Relaxed structures from a DFT study of In on Al's site near the interface of amorphous Al2O3 on amorphous In3GaZn2O8

They can include metastable forms and reference structures, such as a clean host or a free molecule. Learned potentials proposed many of the starting structures, and made any amorphous part.

A periodic cell (Al51Ga10In31O158Zn20), relaxed in HSE06:
270
Lattice="11 0 0 0 11 0 0 0 26.1985" pbc="T T T"
O 7.502 9.473 0.232
In 8.301 3.513 0.305
O 5.64 7.095 0.521
In 2.588 3.825 0.647
Zn 3.46 0.379 0.764
O 10.94 10.457 0.75
Zn 6.803 0.152 0.869
Ga 5.794 5.245 1.038
O 6.014 3.182 1.111
O 9.278 5.141 1.079
In 3.584 7.445 1.123
O 1.422 7.554 1.168
In 9.317 9.151 1.181
O 3.93 5.211 1.428
In 0.055 6.069 1.63
O 9.171 2.293 1.712
Zn 0.015 2.658 1.723
O 3.226 9.667 1.704
Zn 1.268 9.453 1.78
O 3.284 2.093 1.887
O 1.087 4.183 2.269
O 5.749 0.13 2.473
O 9.447 7.496 2.486
O 0.843 1.086 2.623
O 8.747 10.529 2.691
In 5.344 2.156 2.768
O 6.523 5.662 2.767
Zn 8.448 5.708 2.76
O 3.982 7.292 3.175
Ga 10.358 0.178 3.333
Zn 4.165 5.202 3.442
Ga 2.356 1.637 3.504
Zn 8.85 2.714 3.567
O 0.244 9.509 3.596
In 4.253 9.535 3.55
O 0.565 6.586 3.746
O 7.126 1.982 3.947
O 9.471 4.499 4.049
O 4.715 3.514 4.176
Ga 10.17 7.818 4.193
O 6.11 8.972 4.207
In 7.258 10.723 4.237
O 3.489 0.41 4.303
Zn 2.361 7.159 4.316
In 0.674 4.504 4.386
O 9.973 1.437 4.604
In 6.418 6.955 4.6
O 1.775 2.676 4.922
O 2.7 5.327 4.864
O 8.523 7.169 5.06
O 2.95 8.771 5.225
Zn 1.178 9.572 5.34
In 6.298 2.905 5.627
O 6.843 5.023 5.683
O 8.721 10.167 5.739
O 10.823 8.198 5.947
O 6.302 0.542 6.011
Zn 4.294 0.552 6.063
In 8.949 5.01 6.08
In 3.116 3.952 6.272
O 0.103 4.904 6.345
O 5.175 6.988 6.3
In 9.176 1.054 6.5
Zn 1.176 1.633 6.538
O 4.5 2.44 6.622
O 8.113 2.969 6.748
In 8.852 8.428 6.921
O 1.177 10.699 6.868
Zn 0.361 6.639 7.075
In 3.889 8.305 7.131
Zn 5.863 5.507 7.326
O 10.603 2.067 7.498
O 4.309 10.33 7.622
O 9.334 6.444 7.67
O 2.124 2.86 7.776
O 1.794 7.797 7.867
In 6.441 10.785 8.008
O 4.168 4.75 8.093
O 7.152 8.773 8.065
Ga 0.928 9.496 8.206
O 8.36 0.589 8.418
In 4.006 2.552 8.711
In 7.782 2.787 8.85
O 10.183 9.167 8.811
O 5.955 1.734 8.924
O 6.82 4.828 8.923
In 0.363 3.036 9.116
Zn 8.618 5.613 9.273
O 4.357 8.072 9.251
O 9.43 3.858 9.719
Zn 2.278 7.535 9.818
O 1.81 9.68 9.83
In 3.942 10.13 9.863
O 3.264 1.09 9.994
In 6.543 8.201 9.964
In 4.817 5.214 10.056
In 9.266 0.098 10.197
O 6.047 10.238 10.232
O 10.859 1.345 10.36
O 1.798 3.778 10.4
O 8.499 7.217 10.433
Ga 10.15 8.072 10.354
O 0.529 6.937 10.642
Zn 1.506 0.46 10.666
O 4.607 3.269 10.716
Zn 5.959 1.638 10.926
O 7.967 1.684 10.9
O 3.198 6.32 11.049
O 6 6.506 11.147
O 9.837 9.532 11.534
Ga 2.971 2.804 11.56
In 1.41 5.337 11.85
In 9.233 2.966 11.869
O 3.71 9.529 12.014
Zn 7.867 6.392 12.157
O 2.093 1.346 12.31
In 4.468 7.482 12.283
O 10.847 4.002 12.438
O 7.956 4.534 12.618
O 5.33 1.233 12.693
O 6.227 8.558 12.675
O 2.89 4.125 12.846
Zn 5.513 10.345 12.757
O 10.034 1.423 13.329
Ga 9.916 8.972 13.309
O 8.686 7.586 13.512
Ga 0.854 1.453 13.617
In 2.458 9.434 13.652
O 0.615 8.383 13.75
O 0.882 5.674 14.01
O 3.409 7.507 14.002
Ga 5.897 2.036 14.212
Al 10.964 4.215 14.162
O 5.681 3.879 14.257
Al 7.525 4.197 14.291
Zn 3.853 4.478 14.365
O 7.703 2.402 14.478
In 7.11 8.509 14.571
O 1.365 10.954 14.557
O 6.341 10.446 14.661
O 0.941 2.885 14.766
O 9.422 9.941 14.825
O 9.45 4.478 15.042
Al 0.746 7.085 14.957
In 9.152 1.085 15.222
O 7.28 5.679 15.357
O 3.071 9.361 15.713
Al 3.642 7.613 15.843
O 5.245 1.559 15.933
O 4.051 5.751 15.909
Al 8.969 5.958 15.944
O 10.204 7.244 15.864
O 5.624 7.66 15.93
O 1.928 6.865 16.215
Al 1.838 10.515 16.25
Al 6.145 0.048 16.276
O 3.009 3.517 16.307
Al 9.767 8.954 16.293
Al 5.77 5.833 16.387
Al 1.234 2.641 16.529
O 8.077 8.462 16.597
O 10.393 2.061 16.718
Al 2.385 5.184 16.705
O 7.818 0.396 16.781
O 2.058 1.128 16.877
O 0.3 9.71 16.902
Al 4.537 2.852 16.965
O 0.644 4.321 17.053
O 5.73 4.168 17.234
Al 9.773 3.588 17.395
O 5.508 9.83 17.38
O 8.881 5.158 17.522
Al 6.543 8.262 17.468
O 8.036 2.877 17.822
O 3.875 7.73 17.866
O 6.628 6.396 17.952
Al 7.27 4.45 18.101
O 2.609 10.237 18.198
Al 7.897 1.222 18.333
Al 4.102 9.389 18.331
O 4.197 2.01 18.46
O 2.546 5.298 18.464
Al 0.848 9.605 18.63
Al 2.526 1.113 18.701
O 1.432 2.593 18.776
Al 2.717 6.958 18.945
Al 1.083 4.378 19.058
O 1.312 7.967 19.071
O 6.458 0.596 19.179
O 10.17 3.495 19.202
O 6.842 8.543 19.221
O 10.153 9.086 19.223
O 9.32 0.872 19.326
O 10.992 5.732 19.42
O 0.799 0.232 19.458
Al 10.87 1.854 19.471
Al 7.211 6.815 19.665
Al 10.664 7.428 19.839
O 7.505 4.728 19.862
Al 5.049 1.513 19.962
Al 9.41 5.044 19.993
O 8.913 6.819 20.049
O 4.559 9.361 20.116
Al 9.464 10.342 20.216
Al 6.375 9.983 20.275
O 3.337 0.865 20.41
O 3.4 6.805 20.574
O 5.907 6.364 20.805
O 5.921 2.812 20.942
O 1.765 4.368 20.936
O 7.963 10.25 21.05
O 0.422 1.921 21.193
Al 0.972 0.184 21.337
Al 6.114 4.625 21.28
Al 4.856 7.755 21.28
O 2.067 9.767 21.346
O 5.546 0.343 21.419
O 0.266 7.351 21.502
Al 3.763 10.428 21.493
O 10.427 10.377 21.645
O 9.756 4.709 21.736
Al 2.952 5.488 21.652
O 6.226 8.751 21.911
Al 1.345 3.069 22.078
O 4.331 4.491 22.164
Al 1.742 8.185 22.248
Al 6.452 1.677 22.267
Al 0.186 5.759 22.462
O 3.67 8.391 22.525
Al 7.597 9.532 22.61
O 8.156 2.125 22.749
O 7.181 4.736 22.77
Al 8.733 3.846 22.901
O 1.977 6.346 22.861
O 2.701 2.385 23.04
O 1.02 0.363 23.163
O 0.653 4.072 23.308
O 3.893 10.921 23.328
O 9.049 8.999 23.446
Al 10.635 10.078 23.377
Al 4.105 3.335 23.497
O 7.016 10.977 23.613
O 5.559 2.326 23.677
O 5.158 6.459 23.72
O 0.846 8.798 23.717
Al 2.491 0.805 23.891
O 10.369 6.279 23.941
Al 4.25 7.844 24.091
Al 8.343 1.114 24.247
Al 6.611 5.714 24.155
Al 5.333 10.776 24.347
Al 9.281 7.537 24.44
O 9.904 0.349 24.577
O 9.309 3.718 24.578
O 7.595 7.102 24.719
O 5.394 9.065 24.767
Al 0.035 4.013 24.936
In 1.059 7.252 25.16
O 3.99 3.386 25.281
O 3.074 7.642 25.319
O 6.58 4.6 25.53
O 2.088 0.558 25.562
O 7.445 1.743 25.626
Al 5.667 2.563 25.585
Al 0.301 0.712 25.765
O 5.104 0.743 25.828
Al 6.577 8.176 25.753
O 0.382 2.517 25.921
O 1.053 5.129 25.902
O 10.102 7.891 25.922

A periodic cell (Al51Ga10In31O158Zn20, charge -1, net moment 1 μB), relaxed in HSE06:
270
Lattice="11 0 0 0 11 0 0 0 26.1985" pbc="T T T"
O 7.503 9.495 0.23
In 8.272 3.531 0.304
O 5.584 7.107 0.42
In 2.567 3.829 0.642
O 10.932 10.453 0.732
Zn 3.454 0.392 0.756
Zn 6.806 0.176 0.867
O 9.221 5.179 1.047
Ga 5.767 5.274 0.994
O 6.045 3.226 1.079
In 3.542 7.448 1.124
O 1.383 7.567 1.134
In 9.316 9.157 1.184
O 3.911 5.222 1.408
In 0.023 6.069 1.627
O 9.158 2.312 1.702
Zn 0.007 2.64 1.718
O 3.215 9.668 1.681
Zn 1.257 9.467 1.787
O 3.279 2.103 1.875
O 1.059 4.187 2.248
O 5.739 0.155 2.453
O 9.438 7.502 2.482
O 0.841 1.078 2.618
In 5.355 2.181 2.742
O 6.491 5.702 2.717
O 8.745 10.544 2.686
Zn 8.417 5.72 2.757
O 3.959 7.305 3.161
Ga 10.353 0.18 3.354
Zn 4.183 5.221 3.436
Ga 2.356 1.642 3.503
In 4.235 9.539 3.547
Zn 8.847 2.725 3.566
O 0.239 9.511 3.596
O 0.559 6.591 3.73
O 7.123 1.99 3.939
O 9.456 4.518 4.03
O 4.721 3.522 4.15
Ga 10.166 7.819 4.196
O 6.107 8.981 4.172
In 7.248 10.735 4.236
O 3.472 0.404 4.301
Zn 2.353 7.161 4.332
In 0.666 4.508 4.376
O 9.973 1.455 4.606
In 6.415 6.972 4.608
O 2.697 5.326 4.845
O 1.767 2.681 4.918
O 8.52 7.18 5.06
O 2.945 8.773 5.231
Zn 1.175 9.576 5.35
In 6.283 2.91 5.622
O 6.832 5.031 5.668
O 8.719 10.178 5.734
O 10.823 8.2 5.948
O 6.289 0.548 6.01
Zn 4.279 0.554 6.064
In 8.94 5.015 6.077
In 3.093 3.976 6.287
O 0.096 4.911 6.334
O 5.175 7.005 6.306
In 9.163 1.065 6.504
Zn 1.17 1.64 6.542
O 4.478 2.449 6.611
O 8.102 2.978 6.748
In 8.85 8.44 6.928
O 1.17 10.704 6.879
Zn 0.352 6.64 7.087
In 3.877 8.308 7.148
Zn 5.861 5.515 7.324
O 10.595 2.066 7.507
O 4.301 10.34 7.638
O 9.328 6.449 7.673
O 2.107 2.872 7.787
O 1.782 7.798 7.886
In 6.431 10.797 8.015
O 4.161 4.754 8.091
O 7.149 8.793 8.076
Ga 0.918 9.499 8.219
O 8.349 0.607 8.431
In 3.997 2.55 8.707
O 10.172 9.169 8.824
O 5.944 1.737 8.93
In 7.778 2.798 8.856
O 6.815 4.832 8.923
In 0.347 3.04 9.126
Zn 8.613 5.62 9.277
O 4.354 8.073 9.267
O 9.424 3.868 9.748
Zn 2.266 7.532 9.838
O 1.796 9.687 9.845
In 3.927 10.138 9.873
O 3.237 1.104 10.004
In 6.534 8.196 9.968
In 4.806 5.223 10.052
In 9.24 0.097 10.217
O 6.033 10.235 10.285
O 10.827 1.361 10.394
O 1.768 3.773 10.429
Ga 10.147 8.074 10.371
O 8.496 7.214 10.451
Zn 1.476 0.462 10.679
O 4.596 3.275 10.716
O 0.523 6.936 10.675
Zn 5.952 1.682 10.935
O 7.955 1.703 10.93
O 3.19 6.312 11.062
O 6.003 6.489 11.168
Ga 2.961 2.791 11.559
O 9.848 9.529 11.56
In 9.251 2.964 11.893
In 1.402 5.331 11.88
O 3.712 9.505 12.014
Zn 7.866 6.396 12.177
O 2.089 1.331 12.323
In 4.473 7.462 12.297
O 10.826 4.023 12.518
O 5.31 1.214 12.684
O 7.986 4.545 12.698
O 6.237 8.54 12.695
Zn 5.547 10.33 12.658
O 2.884 4.107 12.852
Ga 9.939 8.953 13.327
O 10.056 1.434 13.373
O 8.7 7.573 13.54
Ga 0.88 1.437 13.654
In 2.478 9.423 13.662
O 0.635 8.365 13.776
O 3.417 7.494 14.016
O 0.919 5.659 14.06
Ga 5.895 1.951 14.223
Al 0.013 4.195 14.243
O 5.622 3.808 14.261
Al 7.397 4.152 14.291
Zn 3.796 4.413 14.414
O 7.695 2.389 14.495
In 7.136 8.55 14.571
O 6.378 10.497 14.638
O 1.381 10.93 14.578
O 1.01 2.865 14.801
O 9.435 9.928 14.839
Al 0.773 7.078 14.991
In 9.178 1.087 15.249
O 9.599 4.4 15.303
O 7.31 5.589 15.401
O 3.115 9.356 15.72
Al 3.666 7.605 15.85
O 4.069 5.745 15.924
O 10.225 7.229 15.888
O 5.658 7.634 15.914
O 5.261 1.54 15.964
Al 8.985 5.951 16.003
O 1.959 6.879 16.245
Al 6.179 0.042 16.277
O 3.049 3.523 16.335
Al 9.787 8.941 16.304
Al 1.872 10.498 16.269
Al 5.78 5.818 16.412
Al 1.291 2.632 16.576
O 8.095 8.431 16.594
O 10.457 2.038 16.75
Al 2.422 5.203 16.749
O 7.853 0.372 16.785
O 2.12 1.116 16.872
O 0.329 9.68 16.907
Al 4.558 2.83 16.994
O 0.718 4.34 17.067
Al 9.809 3.635 17.262
O 5.737 4.154 17.264
O 5.534 9.814 17.342
Al 6.549 8.253 17.455
O 8.902 5.2 17.609
O 8.07 2.876 17.723
O 3.926 7.725 17.889
O 6.632 6.388 17.963
Al 7.299 4.422 18.095
O 2.613 10.216 18.179
Al 7.908 1.242 18.315
Al 4.129 9.402 18.314
O 4.199 1.986 18.481
O 2.59 5.314 18.511
Al 0.885 9.575 18.637
Al 2.535 1.093 18.711
O 1.46 2.588 18.742
Al 1.1 4.376 19.044
Al 2.813 6.965 19.03
O 10.196 3.498 19.129
O 1.37 7.949 19.122
O 6.47 0.625 19.163
O 6.867 8.556 19.196
O 10.179 9.066 19.212
O 9.322 0.867 19.303
O 0.805 0.231 19.418
Al 10.868 1.855 19.396
O 0.02 5.728 19.429
Al 7.224 6.854 19.646
Al 10.68 7.413 19.836
O 7.539 4.622 19.855
Al 9.421 5.02 19.923
Al 5.037 1.476 19.979
O 8.918 6.797 20.026
O 4.568 9.508 20.036
Al 9.458 10.332 20.183
Al 6.344 9.968 20.253
O 3.299 0.873 20.448
O 3.495 6.768 20.67
O 5.996 6.299 20.806
O 5.899 2.796 20.949
O 1.77 4.34 20.931
O 7.953 10.242 21.015
O 0.401 1.92 21.142
Al 6.2 4.567 21.219
Al 0.969 0.19 21.294
O 2.029 9.747 21.305
O 5.56 0.342 21.425
O 0.237 7.358 21.51
Al 3.748 10.361 21.463
O 10.417 10.383 21.615
O 9.75 4.702 21.698
Al 2.935 5.443 21.678
Al 4.974 7.489 21.661
O 6.236 8.739 21.899
Al 1.31 3.049 22.061
O 4.33 4.494 22.233
Al 1.722 8.186 22.232
Al 6.458 1.664 22.258
Al 0.151 5.758 22.442
O 3.643 8.471 22.533
Al 7.599 9.554 22.583
O 8.153 2.14 22.734
O 7.18 4.74 22.755
Al 8.74 3.861 22.888
O 1.95 6.343 22.852
O 2.663 2.377 23.035
O 1.007 0.361 23.124
O 0.617 4.062 23.29
Al 10.63 10.084 23.346
O 3.884 10.93 23.316
O 5.193 6.685 23.417
O 9.044 9.01 23.423
Al 4.082 3.287 23.49
O 7.027 10.99 23.602
O 5.539 2.278 23.671
O 0.843 8.805 23.714
Al 2.472 0.791 23.867
O 10.319 6.281 23.912
Al 6.546 5.769 24.065
Al 4.203 7.962 24.117
Al 8.351 1.138 24.235
Al 5.329 10.851 24.327
Al 9.242 7.546 24.416
O 9.904 0.357 24.556
O 9.291 3.714 24.574
O 7.535 7.139 24.669
O 5.365 9.133 24.788
Al 0.02 3.995 24.926
In 1.016 7.244 25.145
O 3.965 3.373 25.269
O 3.064 7.547 25.3
O 6.454 4.649 25.43
O 2.076 0.541 25.54
O 7.44 1.769 25.604
Al 5.656 2.591 25.567
Al 6.564 8.224 25.744
Al 0.294 0.705 25.753
O 5.101 0.776 25.833
O 0.374 2.507 25.909
O 1.018 5.13 25.884
O 10.056 7.893 25.9

A periodic cell (Al52Ga10In30O158Zn20), relaxed in r2SCAN:
270
Lattice="11 0 0 0 11 0 0 0 26.1985" pbc="T T T"
O 7.55 9.473 0.209
In 8.275 3.516 0.296
In 2.496 3.855 0.533
O 5.619 7.102 0.548
O 10.94 10.554 0.728
Zn 3.495 0.438 0.783
Zn 7.094 0.205 1.043
O 9.328 5.143 1.017
Ga 5.751 5.226 1.026
O 5.981 3.178 1.117
In 3.57 7.477 1.105
O 1.403 7.754 1.088
In 9.393 9.16 1.095
O 3.872 5.229 1.389
In 0.07 6.183 1.573
O 9.173 2.29 1.711
Zn 10.971 2.832 1.728
O 3.24 9.722 1.693
Zn 1.292 9.62 1.8
O 3.27 2.149 1.88
O 1.1 4.307 2.228
O 9.423 7.539 2.435
O 5.77 0.143 2.47
O 8.669 10.617 2.548
O 0.812 1.186 2.558
O 6.536 5.641 2.733
Zn 8.45 5.731 2.677
In 5.288 2.172 2.787
Ga 10.296 0.282 3.209
O 3.967 7.312 3.166
Zn 4.076 5.225 3.394
Ga 2.325 1.695 3.47
O 0.177 9.606 3.547
In 4.271 9.581 3.534
Zn 8.807 2.792 3.558
O 0.562 6.683 3.693
O 7.102 2.032 3.927
O 9.466 4.559 4
O 4.666 3.582 4.196
Ga 10.135 7.874 4.166
O 6.116 8.971 4.201
In 7.238 10.747 4.221
O 3.493 0.484 4.262
In 0.662 4.58 4.35
Zn 2.345 7.237 4.318
O 9.926 1.481 4.545
In 6.386 6.936 4.549
O 2.658 5.401 4.848
O 1.744 2.729 4.892
O 8.514 7.192 5.031
O 2.93 8.855 5.199
Zn 1.134 9.643 5.284
In 6.282 2.93 5.632
O 6.831 5.052 5.669
O 8.725 10.174 5.674
O 10.821 8.242 5.917
Zn 4.248 0.567 6.048
O 6.269 0.553 5.983
In 8.938 5.05 6.06
In 3.135 3.991 6.22
O 0.089 4.943 6.323
O 5.139 6.997 6.269
In 9.181 1.068 6.457
Zn 1.177 1.673 6.502
O 4.479 2.443 6.607
O 8.121 2.993 6.717
O 1.168 10.74 6.836
In 8.829 8.454 6.905
Zn 0.364 6.676 7.048
In 3.876 8.335 7.118
Zn 5.858 5.551 7.318
O 10.604 2.073 7.48
O 4.267 10.369 7.617
O 2.111 2.904 7.734
O 9.342 6.486 7.661
O 1.787 7.825 7.847
In 6.413 10.805 7.992
O 4.169 4.776 8.075
O 7.13 8.786 8.075
Ga 0.924 9.53 8.176
O 8.354 0.593 8.363
In 3.985 2.587 8.7
In 7.786 2.797 8.828
O 10.173 9.203 8.797
O 5.943 1.757 8.885
O 6.83 4.852 8.894
In 0.376 3.07 9.091
Zn 8.626 5.635 9.254
O 4.343 8.099 9.258
O 9.439 3.885 9.69
Zn 2.307 7.533 9.796
O 1.785 9.709 9.816
In 3.919 10.16 9.874
O 3.227 1.133 10.008
In 6.56 8.246 10.021
In 9.27 0.073 10.141
In 4.851 5.208 10.053
O 6.034 10.304 10.221
Ga 10.181 8.073 10.335
O 10.822 1.391 10.369
O 1.851 3.749 10.38
O 8.521 7.23 10.422
O 0.558 6.927 10.599
Zn 1.455 0.469 10.663
O 4.647 3.257 10.714
Zn 5.968 1.615 10.901
O 7.959 1.664 10.856
O 3.219 6.312 11.04
O 6.035 6.494 11.159
O 9.876 9.532 11.519
Ga 3.009 2.736 11.55
In 9.268 2.921 11.823
In 1.45 5.311 11.83
O 3.716 9.528 12.005
Zn 7.91 6.343 12.123
O 2.089 1.289 12.319
In 4.491 7.477 12.283
O 10.872 3.985 12.399
O 7.965 4.491 12.569
O 6.265 8.599 12.601
O 5.296 1.243 12.678
O 2.907 4.066 12.839
Zn 5.511 10.361 12.761
O 10.02 1.389 13.305
Ga 9.926 8.952 13.289
O 8.7 7.552 13.475
Ga 0.839 1.417 13.614
In 2.456 9.44 13.644
O 0.624 8.354 13.732
O 0.919 5.642 14.002
O 3.421 7.495 13.998
Al 10.973 4.193 14.127
Ga 5.878 2.044 14.201
O 5.689 3.889 14.233
Al 7.546 4.183 14.258
Zn 3.861 4.493 14.341
O 7.691 2.382 14.474
In 7.123 8.48 14.545
O 1.324 10.927 14.581
O 0.938 2.861 14.748
O 6.329 10.415 14.652
O 9.414 9.9 14.814
Al 0.755 7.058 14.944
O 9.448 4.47 14.976
In 9.136 1.05 15.212
O 7.288 5.667 15.336
O 3.064 9.344 15.713
Al 3.649 7.598 15.847
O 5.235 1.537 15.924
O 4.054 5.725 15.903
Al 8.98 5.917 15.932
O 10.209 7.211 15.851
O 5.627 7.642 15.92
O 1.929 6.843 16.216
Al 6.134 0.023 16.271
O 3 3.482 16.314
Al 9.767 8.922 16.293
Al 1.824 10.484 16.269
Al 5.78 5.807 16.376
Al 1.232 2.604 16.508
O 8.08 8.435 16.599
O 10.391 2.02 16.699
Al 2.381 5.153 16.701
O 7.812 0.354 16.79
O 2.053 1.097 16.898
O 0.29 9.675 16.932
Al 4.53 2.819 16.973
O 0.64 4.273 17.072
O 5.734 4.133 17.223
Al 9.778 3.524 17.427
O 5.501 9.808 17.387
O 8.884 5.098 17.503
Al 6.548 8.243 17.472
O 8.037 2.819 17.845
O 6.63 6.371 17.949
O 3.875 7.712 17.862
Al 7.27 4.397 18.102
O 2.603 10.2 18.224
Al 7.905 1.161 18.358
Al 4.109 9.363 18.363
O 4.203 1.968 18.474
O 2.552 5.265 18.461
Al 2.528 1.075 18.729
Al 0.842 9.565 18.667
O 1.429 2.538 18.828
Al 2.728 6.927 18.947
Al 1.106 4.33 19.085
O 1.315 7.926 19.114
O 6.467 0.542 19.211
O 10.171 3.445 19.223
O 6.853 8.52 19.233
O 10.156 9.051 19.278
O 9.325 0.828 19.375
O 0.797 0.178 19.527
Al 10.877 1.811 19.545
O 0.018 5.69 19.482
Al 7.217 6.785 19.665
O 7.505 4.684 19.862
Al 10.664 7.393 19.89
Al 5.054 1.468 19.984
Al 9.416 4.992 20.009
O 8.918 6.769 20.053
O 4.569 9.316 20.152
Al 6.394 9.944 20.319
Al 9.485 10.304 20.289
O 3.343 0.805 20.435
O 3.443 6.759 20.553
O 5.935 6.339 20.83
O 1.803 4.282 20.919
O 5.925 2.773 20.954
O 7.978 10.204 21.109
O 0.417 1.864 21.276
Al 6.126 4.592 21.285
Al 4.867 7.717 21.305
Al 0.978 0.123 21.407
O 2.062 9.695 21.423
O 5.553 0.301 21.454
Al 3.765 10.374 21.54
Al 2.964 5.439 21.61
O 0.185 7.366 21.591
O 9.773 4.628 21.73
O 10.436 10.319 21.739
O 6.243 8.703 21.966
Al 1.344 3.049 22.12
O 4.357 4.478 22.154
Al 6.447 1.645 22.288
Al 1.733 8.11 22.345
Al 0.182 5.73 22.475
O 3.68 8.328 22.561
Al 7.621 9.485 22.674
O 8.147 2.084 22.762
O 7.192 4.72 22.78
O 1.973 6.294 22.786
Al 8.734 3.806 22.909
O 2.721 2.353 23.043
O 1.074 0.251 23.242
O 0.687 4.084 23.336
O 3.907 10.877 23.371
Al 4.117 3.335 23.494
O 9.085 8.96 23.535
Al 10.673 10.025 23.487
O 5.574 2.328 23.695
O 7.028 10.928 23.674
O 5.145 6.407 23.824
Al 2.531 0.802 23.937
O 0.836 8.628 23.914
O 10.231 6.048 23.954
Al 4.209 7.788 24.145
Al 6.642 5.704 24.173
Al 8.347 1.105 24.281
Al 5.341 10.727 24.411
Al 9.345 7.45 24.459
O 9.939 0.405 24.617
O 9.295 3.644 24.588
O 7.63 7.09 24.773
O 5.35 9.018 24.831
Al 10.928 4.387 24.894
O 3.987 3.41 25.271
O 2.925 7.622 25.291
Al 1.119 7.512 25.421
O 2.088 0.684 25.614
Al 5.633 2.513 25.608
O 6.604 4.605 25.555
O 7.444 1.693 25.688
O 5.061 0.754 25.825
Al 0.315 0.899 25.796
O 1.025 5.511 25.838
Al 6.587 8.169 25.785
O 10.288 7.821 25.889
O 0.482 2.774 25.951
